Simulation summary

r2SCAN with the gap of HSE06, with independent particles gives Ag$_2$SrSiSe$_4$ (I222) an imaginary part of the film's refractive index at 248 nm of 1.61 and a refractive index n of the film at 248 nm of 2.71.
r2SCAN+rVV10 predicts that HfSeS$_2$ (P2$_1$/m) (temperature: 300) has a maximum directional lattice thermal conductivity at 300 K from the Boltzmann transport equation with r2SCAN of 21.08 W/m·K, a r2SCAN-BTE orientationally averaged lattice thermal conductivity at 300 K in the isotopically pure limit of 10.57 W/m·K, a four-phonon contribution to the total scattering rate of heat-carrying phonons at 300 K (BTE, r2SCAN) of 6.0 %, a phonon mean free path at 50% cumulative lattice thermal conductivity at 300 K (BTE, r2SCAN) of 75.2 nm, an aa component of the lattice thermal conductivity tensor at 300 K (BTE with r2SCAN force constants) of 8.62 W/m·K and a BTE-calculated b-direction phonon thermal conductivity κ$_{ph}$ at 300 K in r2SCAN of 21.08 W/m·K.
r2SCAN, with independent particles predicts that the Mn-Ni compound MnNi$_7$ (Fm$\bar{3}$m) has an imaginary part of the film's refractive index at 193 nm of 1.89, a refractive index n of the film at 193 nm of 0.95 and a layer thickness d (OD = 3, λ = 193 nm) of 60 nm.
DFT-r2SCAN predicts that the (20$\bar{2}$1) surface of zirconium niobium nitride (ZrNbN$_2$) (P6$_3$/mmc) has a specific surface energy of 1.89 J/m^2.
Meep, on r2SCAN with the gap of HSE06 predicts that Ir$_8$V$_3$NbSc$_4$Sb$_8$ (P$\bar{4}$) (gap: HSE06, wavelength: 365, period: 100, width: 30, height: 100) has an extinction ratio of the wire grid at 365 nm of 32.7 dB and a transmittance of the wire-grid polariser at a wavelength of 365 nm of 71 %.
DFT-r2SCAN gives magnesium aluminum titanium nitride (Mg$_2$AlTi$_9$N$_{12}$) (P$\bar{3}$m1) a minimum plasma frequency over polarization directions of 5.13 eV, an ω$_p$,mid/ω$_p$,max (principal values) of 1, a planar-surface α$_s$ of 43 %, a visible light transmittance of a film 10 nm thick of 75 %, a negative of the ratio of the real to the imaginary part of the permittivity at 633 nm of 0.53 and a reflectivity R(λ = 633 nm) of 37 %.
DFT-r2SCAN predicts that the (11-20) surface of Ca3MgAlCO2N (R3m) has a specific surface energy of 1.72 J/m^2.
DFT-r2SCAN predicts that LuHf3Be4Ge3Si (P-6m2) has a magnetic moment per atom of 0.00 Bohr magnetons per atom.
Meep, on r2SCAN gives Mn4GeSi3 (R3) a contrast for dense lines and spaces on the mask of 95.3 % and a reticle-induced offset in best focus between two pitches of 4.7 nm.
r2SCAN, with independent particles predicts that the Ca-La-In compound Ca$_3$LaIn$_4$ (R$\bar{3}$m) has an imaginary part of the film's refractive index at 365 nm of 2.50 and a refractive index n of the film at 365 nm of 1.25.
DFT-r2SCAN predicts that cesium tin fluoride (Cs$_2$SnF$_6$) (P$\bar{3}$m1) has a compression modulus of 25 GPa.
DFT-r2SCAN predicts that calcium tin tungsten oxide (CaSnWO$_6$) (P312) has an average volume per atom of 13.3 Å3/atom.
r2SCAN+rVV10 gives the (01-12) surface of BiInS2 (P-3m1) an ionization potential of 4.27 eV.
DFT-r2SCAN predicts that Mg$_2$SiB$_6$ (P6/mmm) has a minimum plasma frequency over polarization directions of 5.09 eV, an ω$_p$,mid/ω$_p$,max (principal values) of 1, a planar-surface α$_s$ of 37 %, a visible light transmittance of a film 10 nm thick of 35 %, a negative of the ratio of the real to the imaginary part of the permittivity at 633 nm of 0.11 and a reflectivity R(λ = 633 nm) of 50 %.
PBE0 gives cesium beryllium titanium oxide (Cs$_2$BeTiO$_4$) (F$\bar{4}$3m) a calculated bandgap energy of 6.90 eV.
DFT-r2SCAN predicts that MoHf$_2$C$_2$N (P6$_3$/mmc) has a heat of formation of -1.01 eV per atom.
DFT-r2SCAN predicts that Ba3Bi4O12 (P4/mmm) has a magnetic moment per atom of 0.00 Bohr magnetons per atom.
DFT-HSE06 predicts that Mg4VS5 (I4/m) has a calculated minimum direct energy gap of 3.10 eV.
r2SCAN+U predicts that titanium tin oxide (Ti$_5$Sn$_3$O$_{16}$) (P$\bar{4}$m2) has an average volume per atom of 12.3 Å3/atom.
DFT-r2SCAN predicts that scandium titanium nitride (Sc$_{12}$Ti$_5$N$_{18}$) (P$\bar{1}$) has a calculated bandgap energy of 0.00 eV.
r2SCAN+rVV10 gives NaAsSe$_2$ (Cc) a compression modulus of 20 GPa.
DFT-HSE06 gives copper cadmium zinc phosphide (Cu$_4$CdZnP$_{16}$) (P$\bar{1}$) a calculated bandgap energy of 1.23 eV.
r2SCAN+U predicts that KMn2FeO6 (Cmcm) (remark: the magnetic order is undecided) has a maximum atomic magnetic moment μ$_{max}$ of 3.96 μB, a J$_s$ of 0.00 T and an energetic preference for ferromagnetism over the lowest-lying alternative ordering of -40 meV per magnetic atom.
DFT-r2SCAN predicts that tetragonal CdCu$_2$GeSe$_4$ has an average volume per atom of 23.1 Å3/atom.